First-principles data

compound  system  method  remark  result
polar orthorhombic (Pca21) HfO2 with Si on 3.12% of the cation sites and Sn on 3.12% of the cation sites  stress-free, one quasi-random Hf30SiSnO64 cell, uniform polarization reversal with the polar and spacer layers swapping roles  r2SCAN+rVV10  this method missed its lab check; another path to the same state is lower; real films switch at far lower fields  intrinsic coercive field from the path's steepest slope (forward) 11.8 MV/cm; intrinsic coercive field from the path's steepest slope (backward) 10.8 MV/cm
hexagonal GeO2  complex formed by Al replacing Ge and Y replacing Ge, charge 0, atom: O with 1 O at 1.50 Å, 1 Al at 1.87 Å and 1 Y at 2.26 Å, bonded to the defect's own O  HSE06 ΔSCF on r2SCAN geometries  such values missed their lab check  core-level O 1s binding-energy shift (relative to the perfect crystal) 1.26 eV